Zr2TaRh (space group P4/mmm)
functional: r2SCAN
hyperbolic bandwidth: 0.00 eV
mean interband ε″ (800–2500 nm): 52

Mg2Cu2Zn (space group C2/c)
functional: r2SCAN
hyperbolic bandwidth: 0.00 eV
mean interband ε″ (800–2500 nm): 49

Ni5CuZn6 (space group Cmmm)
functional: r2SCAN
hyperbolic bandwidth: 0.00 eV
mean interband ε″ (800–2500 nm): 17

Y2ScMg6 (space group P6/mmm)
functional: r2SCAN
hyperbolic bandwidth: 0.00 eV
mean interband ε″ (800–2500 nm): 37

ScCu3 (space group R-3m)
functional: r2SCAN
hyperbolic bandwidth: 0.00 eV
mean interband ε″ (800–2500 nm): 39

Ba2Pt4AgGa3 (space group P-4m2)
functional: r2SCAN
hyperbolic bandwidth: 0.00 eV
mean interband ε″ (800–2500 nm): 32

RuIr5 (space group Cmmm)
functional: r2SCAN
hyperbolic bandwidth: 0.00 eV
mean interband ε″ (800–2500 nm): 51

RhPd2Sb6 (space group P-31m)
functional: r2SCAN
hyperbolic bandwidth: 0.00 eV
mean interband ε″ (800–2500 nm): 36

LaGaSn2 (space group P4/mmm)
functional: r2SCAN
hyperbolic bandwidth: 0.00 eV
mean interband ε″ (800–2500 nm): 64

BaAgTe2S4 (space group I-42m)
functional: r²SCAN+rVV10
hyperbolic bandwidth: 0.00 eV
mean interband ε″ (800–2500 nm): 35

SbTe3 (space group Pmmm)
functional: r²SCAN+rVV10
hyperbolic bandwidth: 0.01 eV
mean interband ε″ (800–2500 nm): 50

ThIr5 (space group P6/mmm)
functional: r2SCAN
hyperbolic bandwidth: 0.00 eV
mean interband ε″ (800–2500 nm): 66

BaMg4AgZn2 (space group R-3m)
functional: r2SCAN
hyperbolic bandwidth: 0.00 eV
mean interband ε″ (800–2500 nm): 42

Mg2In2Sn (space group C2/c)
functional: r2SCAN
hyperbolic bandwidth: 0.00 eV
mean interband ε″ (800–2500 nm): 57

YSc4 (space group I4/mmm)
functional: r2SCAN
hyperbolic bandwidth: 0.00 eV
mean interband ε″ (800–2500 nm): 30

Ca2LaAg3 (space group P4/mmm)
functional: r2SCAN
hyperbolic bandwidth: 0.00 eV
mean interband ε″ (800–2500 nm): 29

BiNbSe2 (space group R-3m)
functional: r2SCAN
hyperbolic bandwidth: 0.00 eV
mean interband ε″ (800–2500 nm): 43

Hf2RuAu (space group P4/mmm)
functional: r2SCAN
hyperbolic bandwidth: 0.00 eV
mean interband ε″ (800–2500 nm): 29

Ti3Cu3Ga2 (space group Pmmm)
functional: r2SCAN
hyperbolic bandwidth: 0.00 eV
mean interband ε″ (800–2500 nm): 33

BaCu2Sn2 (space group P4/nmm)
functional: r2SCAN
hyperbolic bandwidth: 0.00 eV
mean interband ε″ (800–2500 nm): 22

Sr2Pt4SnGe3 (space group P-4m2)
functional: r2SCAN
hyperbolic bandwidth: 0.00 eV
mean interband ε″ (800–2500 nm): 34

Zr5Al3P (space group P6_3/mcm)
functional: r2SCAN
hyperbolic bandwidth: 0.00 eV
mean interband ε″ (800–2500 nm): 32

Sc2Rh12Si7 (space group P-3)
functional: r2SCAN
hyperbolic bandwidth: 0.00 eV
mean interband ε″ (800–2500 nm): 46

LaY3Cu2 (space group P4/mmm)
functional: r2SCAN
hyperbolic bandwidth: 0.00 eV
mean interband ε″ (800–2500 nm): 38